Computed values

Q: What does TASK give for an O vacancy near the interface of SiO2 on the polar faces of GaN (2.5 Å into the amorphous SiO2 from interface 1, the Ga face, (0001), of GaN against SiO2) (remark: one site in one model; a metastable level in HSE06; the same calculation in HSE06 missed its lab check)?
A: The ε(+1/0) − E_VBM, GaN is 0.50 eV.

Task: estimate the ωB97X-D3(BJ) result for gaseous Cu(acac)(NCMe)⁻ (doublet, rearranged, anion of: (acetonitrile)(acetylacetonato)copper).
Answer: d_min(Cu–O) 1.961 Å and Cu–N distance 2.795 Å

Task: estimate the PBEsol result for the band of the O-H stretch of OH bonded to Si (one mode per cell) at the reacting site after the step O-HfI3* + H2S → O-HfI2(SH)* + HI (earlier: HfI4 binds at O-H and loses I as HI) on Q³ α-cristobalite SiO2(101) surface (4.9 SiOH nm⁻²) (supercell cross-section 1.6 nm²) (remark: such values missed their lab check in r2SCAN+rVV10; the product may have lower forms).
Answer: harmonic wavenumber 3619 cm⁻¹

Task: estimate the RPBE//r2SCAN+rVV10 result for the reaction PH3(g) + CH3* → PH2* + CH4(g) (exchange with a surface group; the molecule's H atom bonds to the surface group's C atom, and the rest of the molecule stays on the surface) at a surface Ga atom on otherwise clean (110)-oriented GaSb surface (H* on an Sb next to the site, 1.58 nm² cell) (remark: not checked against measurements).
Answer: activation barrier from the adsorbed state 1.30 eV, apparent activation energy (TS relative to the separated reactants) 1.10 eV and ΔE‡_rev (adsorbed products) 1.64 eV

Task: estimate the rev-vdW-DF2 result for an InTe monolayer with the GaSe structure on polar monolayer Ga2Se3 with the α-In2Se3 structure (√3×√3 on 2×2 cells, rotated by 30°, the polar layer strained to fit, the polar layer's dipole away from GaSe-type InTe, which lies on its sixfold side) (remark: not checked against measurements; sensitive to the choice of valence shells).
Answer: interlayer adhesion energy 13.55 meV/Å² and perpendicular distance between facing atomic planes of neighbouring layers 3.500 Å

Task: estimate the rev-vdW-DF2 result for Os on Pt's site in free-standing monolayer 1T-PtS2 (remark: a lower bound, as the guest's own compounds aren't counted; not checked against measurements).
Answer: formation energy E_f of the neutral defect in the Pt-rich limit, relative to hcp Os 1.58 eV and formation energy E_f of the neutral defect in the S-rich limit, relative to hcp Os 0.59 eV

Task: estimate the ωB97M-V/SMD//B3LYP-D4 result for Si–O bond rupture in the Si(OH)3-OSi(NH2)3 cluster model of silicon oxynitride on reaction with H2O in aqueous medium (alternative associative route rather than the lowest found, in neat water with 3 additional explicit waters) (remark: this method missed its lab check).
Answer: ΔG‡ at 25 °C (maximum rise in G from the reactants or any prior minimum) 81.2 kJ mol⁻¹

Q: What does RPBE on rescaled r2SCAN geometries give for an extra B atom in amorphous TiN (mean over cells, without zero-point energy) (remark: not checked against measurements; the glass itself settled at a site, which makes this unsure; a most stable site has a host atom moved to another place, and a lower one may have been missed; a learned potential made the glass)?
A: The Es at the most stable site per atom (α-rhombohedral B reference) is -0.10 eV.

Task: estimate the r²SCAN result for As_In substitutional defect at a 30° Shockley partial with P core in InP (indium monophosphide) (F-43m) (Burgers vector 1/6⟨112⟩, line along ⟨110⟩, glide plane (111), core structure: glide set, with its core atoms paired along the line, one defect per 16.7 Å of line) (remark: this method missed its lab check in Si).
Answer: Eb to the dislocation (Eb > 0 attractive), EF at midgap, q_core = 0, q_bulk = +1 0.74 eV, defect–dislocation interaction energy at defect charge q = +1, with attraction counted as positive 0.19 eV and defect–dislocation interaction energy at defect charge q = 0, with attraction counted as positive 0.87 eV

Q: What does RPBE on rescaled r2SCAN geometries give for a free-standing (0001) slab, 1.3 nm thick, of TaN (tantalum(III) nitride) (P-6m2) (9 atomic planes, Ta termination on each side, ordered O adsorption on the top surface at 6.7 atoms nm⁻², [11-20] transport at 300 K) (remark: not checked against measurements; a slightly lower magnetic state may exist; for the clean film: functionals differ widely on its moments)?
A: The ballistic conductance relative to the clean film along the same crystal direction is 0.928.

Task: estimate the HSE06 on r2SCAN geometries result for an O atom (bonded to 2 In and 2 Zn at 2.02 to 2.15 Å) in non-crystalline In-Zn oxide of metal composition In:Zn = 1:2 (undefected host, quenched structure no. 5) (remark: such values missed their lab check; a learned potential made the glass).
Answer: ¹⁷O quadrupole coupling C_Q (eQV_zz/h) -2.33 MHz

Task: estimate the ωB97X-D3(BJ) result for the gas-phase oxidative addition Ru(CH2CHCH2)2 + HI → RuH(CH2CHCH2)2I (remark: a species has a lower, rearranged form).
Answer: molar reaction entropy ΔrS at T = 298 K and p = 1 bar -149.8 J/(mol K) and ΔZPE_rxn 19.6 kJ mol⁻¹

Task: estimate the r2SCAN ΔSCF on r2SCAN+rVV10 geometries result for a Cl atom (in Cl4W; bonded to W, and to Al of the surface; one of 2 alike) of the adsorbed product of the step WCl5 → WCl4* + Cl* on clean (111) surface of aluminum (at a coverage of 0.91/nm²) (remark: its lab check passed, but had no case like this; the product may have lower forms).
Answer: Cl 2p3/2 core-level binding energy relative to EF (calibrated against one experimental peak) 199.04 eV

Task: estimate the HSE06 result for an H interstitial near where Si3N4 meets the (1-100) face of GaN (4.6 Å into the amorphous Si3N4 from interface 2, bonded to 1 N at charge +1, bonded to 1 Si at charge -1, Fermi level at the VBM of GaN, against H2 molecules) (remark: one site in one model; not checked against measurements).
Answer: E^f (q = +1) -3.32 eV, E^f (q = 0) 2.78 eV and E^f (q = -1) 4.38 eV

Q: What does ωB97X-D3(BJ) give for the saddle point for the gas-phase SiHCl3 + (CH3)3CNH2 → SiHCl2NHC(CH3)3 + HCl protonolysis reaction (singlet pathway)?
A: The breaking silicon–chlorine bond distance is 3.00 Å, the MBO(Si–Cl) for the breaking bond is 0.24, the breaking hydrogen–nitrogen bond distance is 1.10 Å, the MBO(H–N) for the breaking bond is 0.69, the Si-N distance (forming bond) is 1.82 Å and the Mayer's bond order for the nascent silicon-nitrogen bond is 0.89.

Task: estimate the RPBE ΔSCF on r2SCAN+rVV10 geometries result for a C atom (bonded to 3 H and C) of intact adsorbed BuPO3H2 on clean (0001) surface of ruthenium (at a coverage of 0.63/nm²) (remark: its lab check passed, but had no case like this).
Answer: C 1s core-level binding energy relative to EF (calibrated against one experimental peak) 284.30 eV

Q: What does transition-state theory on rev-vdW-DF2 on r2SCAN+rVV10 geometries give for one Ar atom in amorphous InGaZnO4 (remark: not checked against measurements; a learned potential made the glass; uncertain by an order of magnitude or more; a real film may be far more permeable; in some cells the gas only turns or shifts at the saddle, or the barrier is only a lower bound for its path, or a lower path may be missing, or the top is approximate, as no saddle converged, or one of the path's saddles is unconfirmed, so the barrier may be too low)?
A: The log10 of the permeability coefficient in mol/(m·s·Pa) at infinite dilution and 25 °C, median over 5 simulation cells is -86.7, the log10 of the permeability coefficient in mol/(m·s·Pa) at infinite dilution and 200 °C, median over 5 simulation cells is -60.0 and the log10 of the permeability coefficient in mol/(m·s·Pa) at infinite dilution and 400 °C, median over 5 simulation cells is -46.4.

Task: estimate the HSE06 result for a complex of W substituting for Hf and La substituting for Hf in monoclinic hafnium(IV) oxide (P2_1/c) (charge-state-specific ground-state geometry) (remark: the supercell may bias an open shell's anisotropy; it may have changed its form; not checked against measurements).
Answer: Fermi level above EV at which the stable charge state changes between 0 and -1, with -2% biaxial strain in the (001) plane 3.896 eV

Q: What does r2SCAN ΔSCF on HSE06 geometries give for an O atom (bonded to 2 Al at 1.72 to 1.76 Å with an angle of 139°; 5.2 Å from the defect's centre; 5.5 Å into the amorphous Al2O3 from the interface) at an O vacancy (charge 0; 3.0 Å into the amorphous Al2O3 from the interface) in a stack of amorphous ZrO2 film on amorphous Al2O3 (remark: atoms' shifts narrowly missed their lab check; one small model of the interface; includes this model's interface dipole)?
A: The O 1s core-level shift with respect to the mean binding energy in the interior of a-ZrO2 without the defect is 0.36 eV.

Task: estimate the RPBE//r2SCAN+rVV10 result for the reaction GaBr2* + F* → Ga vacancy + GaFBr2(g) at a top Ga atom (originally bonded to 5 F) on fivefold-coordinated site on GaF3(01-12) (2.01 nm^2 surface supercell) (remark: not checked against measurements; a state may be metastable).
Answer: desorption energy (E_des) of the etch product 0.66 eV

Task: estimate the rev-vdW-DF2 result for atomic Cl on Al–Co-terminated CoAl(110) in the presence of 6.6 adsorbed CH3 per nm² (cell cross-section 0.91 nm^2).
Answer: d(Cl_ads–Co_surf), shortest 2.31 Å and d(Cl_ads–Al_surf), shortest 2.42 Å

Q: What does r2SCAN+rVV10 give for the reaction Si-C + H2S → Si-SH + H-C of one molecule with one Si-C bond in hydrogenated amorphous silicon-carbon alloy (a-SiC:H) with 42 at.% H (model composition Si40C44H60) (for cleavage of one typical Si–C bond of length 1.88 Å, Si center bound to 4 C, departing C bound to 2 H and 2 Si, angles at C of 107°, 108° and 111° to the bond) (remark: this method missed its lab check on reaction energies; the glass is a bond-switching model)?
A: The ΔE_rxn (vs. free molecule + empty glass, negative = favourable) is 1.65 eV.

Q: What does RPBE//rev-vdW-DF2 give for SiHOCH(CH3)2 adsorbed on Si/Ti-terminated C54-TiSi2(131) (axes a < b < c) (remark: the same calculation in rev-vdW-DF2 missed its lab check)?
A: The formation energy relative to CH4(g), H2O(g), SiH4(g) and H2(g) is 1.15 eV.

Task: estimate the RPBE on rescaled r2SCAN geometries (VASP) result for Se substituting for Au at the (111) coherent twin boundary in Au (gold) (Fm-3m) (remark: not checked against measurements; a lower structure may be missing).
Answer: E_seg at the site nearest the fault plane, negative for binding -0.035 eV and ΔE_seg (most favorable site near the fault, negative = segregation favored) -0.037 eV